Calculated properties

formula; space group; system; method; result
ZnCr4C2P; P-6m2, #187; -; r2SCAN; calculated band gap 0.00 eV
Pt2SnBi; P-6m2; (11-20) surface, 6.4 Å film; r2SCAN; work function 4.47 eV